DFT results

a bilayer of PtSSe (Se-Pt-S from the bottom) on SnS2 in AbC CaB stacking, sites lettered from the bottom, anions in capitals, strained to a common lattice / optB86b-vdW (remark: not checked against measurements; sensitive to the choice of valence shells) / stacking energy relative to AbC AbC: 87.12 meV per unit cell / d_int (distance between the layers' facing atomic planes): 3.710 Å
reaction of adsorbed Ti(CH3)Cl3 with adsorbed Al to form adsorbed Ti(CH3)Cl2 and adsorbed AlCl on the Al-terminated (110) facet of Al3Ti / rev-vdW-DF2 (remark: this method missed its lab check) / activation barrier from reactants adsorbed at infinite separation: 0.71 eV